We ran DFT-HSE06 on Ho3Pa3Hf2O16 (holmium protactinium hafnium oxide) [Im-3m] (remark: 4f moments left out) and found that its net magnetic moment is 0.00 μB/atom.

When Li2BaSi [Pmmn] is calculated with r²SCAN+rVV10, the net magnetic moment is 0.00 μB/atom.

When nickeline (nickel monoarsenide) [P6_3/mmc] is calculated with DFT-PBEsol, the net magnetic moment is 0.00 μB/atom.

We ran DFT-r2SCAN on Ta2V2Sn2C3 (tantalum vanadium tin carbide) [C2/m] and found that its net magnetic moment is 0.00 μB/atom.